Relaxed structures from a DFT study of the reaction Si2H6* → SiH3SiH2* + H* on Si-terminated tetragonal WSi2(112) precovered with 9.6 CO per nm²

They can include metastable forms and reference structures, such as a clean host or a free molecule. Learned potentials proposed many of the starting structures, and made any amorphous part.

A slab (C12O12Si60W24), relaxed in rev-vdW-DF2 with the first 48 atoms held:
108
Lattice="12.8777 0 0 -3.2607 9.6582 0 0 0 27.5" pbc="T T F"
Si 3.079 3.092 6
Si 9.518 3.092 6
Si -0.154 6.311 6
Si 6.285 6.311 6
Si 3.051 9.531 6
Si 9.49 9.531 6
Si 5.51 2.3 6.67
Si 11.949 2.3 6.67
Si 2.276 5.519 6.67
Si 8.715 5.519 6.67
Si -0.957 8.739 6.67
Si 5.482 8.739 6.67
W 1.479 1.485 7.322
W 7.918 1.485 7.322
W 4.685 4.705 7.322
W 11.124 4.705 7.322
W 1.451 7.924 7.322
W 7.89 7.924 7.322
Si 3.887 0.671 7.973
Si 10.326 0.671 7.973
Si 0.654 3.89 7.973
Si 7.093 3.89 7.973
Si 3.86 7.109 7.973
Si 10.299 7.109 7.973
Si 3.085 3.098 8.643
Si 9.524 3.098 8.643
Si -0.148 6.317 8.643
Si 6.29 6.317 8.643
Si 3.057 9.537 8.643
Si 9.496 9.537 8.643
W 5.493 2.283 9.294
W 11.932 2.283 9.294
W 2.26 5.503 9.294
W 8.699 5.503 9.294
W -0.973 8.722 9.294
W 5.465 8.722 9.294
Si 1.462 1.468 9.946
Si 7.901 1.468 9.946
Si 4.668 4.688 9.946
Si 11.107 4.688 9.946
Si 1.435 7.907 9.946
Si 7.874 7.907 9.946
Si 3.893 0.676 10.616
Si 10.332 0.676 10.616
Si 0.66 3.896 10.616
Si 7.099 3.896 10.616
Si 3.866 7.115 10.616
Si 10.304 7.115 10.616
W 3.08 3.089 11.336
W 9.497 3.058 11.328
W 6.285 6.303 11.308
W 3.029 9.518 11.316
W 9.479 9.546 11.291
W -0.172 6.295 11.352
Si 8.782 5.437 11.836
Si 5.503 2.267 11.933
Si 11.926 2.296 11.935
Si 2.245 5.52 11.918
Si 5.403 8.745 11.931
Si -0.989 8.726 11.965
Si 7.81 8.086 12.372
Si 4.684 4.756 12.593
Si 1.431 1.458 12.721
Si 7.917 1.477 12.722
Si 11.09 4.69 12.747
Si 1.433 7.93 12.721
W 10.347 0.726 13.343
W 10.268 7.135 13.252
W 3.894 0.672 13.361
W 0.64 3.946 13.383
W 7.079 3.931 13.359
W 3.887 7.157 13.379
Si 7.671 6.301 13.836
Si 6.325 0.001 13.9
Si 3.026 3.032 13.873
Si 9.542 3.16 13.928
Si -0.204 6.356 13.933
Si 9.227 9.294 13.985
Si 6.079 8.053 14.455
Si 5.38 2.539 14.6
Si 2.604 5.29 14.553
Si -0.739 2.232 14.721
Si -1.215 8.931 14.676
Si 5.343 5.583 14.969
C 10.013 6.622 15.188
C 3.319 7.684 15.241
C 0.628 0.3 15.31
C 9.746 0.711 15.269
C 7.644 3.858 15.294
C 3.679 0.735 15.366
C 0.52 4.301 15.382
C -0.164 7.588 15.627
C 6.337 1.319 15.738
C 10.765 3.245 15.652
O 0.333 1.493 15.888
C 3.766 4.848 16.053
C 6.125 7.105 16.168
O 9.883 6.393 16.317
O 9.47 0.755 16.4
O 7.827 3.903 16.445
O 3.067 7.881 16.366
O 3.6 0.839 16.53
O 0.449 4.44 16.539
O 10.533 3.643 16.737
O 0.21 7.35 16.724
O 6.665 1.018 16.818
O 3.689 4.426 17.162
O 6.493 7.16 17.291
